HfZrTaSi6 in P2, neutral Hf vacancy, 36-atom cell by TASK => density of electronic states g(E) within roughly 0.4 eV on either side of the Fermi level 0.284 states/eV per atom
HLiNd2O3 in #71 by SCAN+rVV10 => largest local spin magnetic moment μ_spin 2.631 μ_B
Cd6SSe5 in #157, (10-10) surface plane, film thickness 12.8 Å by HSE12s => calculated minimum direct band gap 2.287 eV
GeHfPt in #62, Si replacing Ge (SiGe), on 1 of 8 sublattice sites by PBEsol => ΔE_sub -0.65 eV